{"compound": "WSSe", "system": "2D sheet", "method": "PBE", "remark": "doubtful", "electron affinity [eV]": 3.9}
{"compound": "ScAl2N3", "space_group": "P-3m1", "system": "S substituting for N (next to 1 Al and 4 Sc), 1 in 18", "method": "PW91", "remark": "doubtful: it includes the strain energy of another functional's geometry", "substitution energy [eV]": 3.4}
{"compound": "CdInAlO4", "space_group": "No. 160", "system": "point defect Si_Al, 1 in 4", "method": "PBEsol", "lattice constant a [Å]": 3.315, "lattice constant c [Å]": 27.09, "mean distance from the doped site to its 5 nearest neighbours [Å]": 1.773, "change in volume per atom [%]": -0.020}
{"compound": "GeSi3", "space_group": "P3m1", "system": "Al substituting for Si (next to 1 Ge and 3 Si), 1 in 27", "method": "PBE", "remark": "doubtful: it includes the strain energy of another functional's geometry", "substitution energy [eV]": 0.5}